* monoclinic HfO2 (P2_1/c, monoclinic), silicon at the hafnium position adjacent to sulfur at the oxygen position, charge -1, spin 1/2, on the O site with 4 Hf at a mean 2.20 Å, about C1 symmetry, nucleus: S with 1 Si at 2.26 Å and 3 Hf at 2.46 to 2.50 Å, part of the defect, 2.26 Å from the atom with the most spin: r2SCAN on HSE06 geometries (remark: this charge is never the stable one) ³³S nuclear quadrupole coupling constant -12.7 MHz, spin density integrated over the atom's Voronoi cell 0.135 electrons
* α-cristobalite SiO2(101) at a hydroxyl coverage of 4.9 nm⁻² (one OH per silanol Si), reaction O-SiH(NMe2)2* + glycol → O-SiH(NMe2)(OCH2CH2OH)* + HNMe2 (co-reactant's ligand exchange; following O-H* + SiH(NMe2)3 → O-SiH(NMe2)2* + HNMe2; the grafted Si is bonded to one O of the surface), 1.63 nm² surface cell: rev-vdW-DF2//r2SCAN+rVV10 (remark: not checked against measurements) adsorption energy prior to reaction (negative values indicate binding) -1.01 eV, reaction energy from separated reactants to separated products -0.51 eV, ΔE_rxn (separated reactants → separated products, best site found) -0.86 eV, ΔE (separated reactants → adsorbed products, before desorption) -1.29 eV, ΔE for desorption of the volatile product 0.79 eV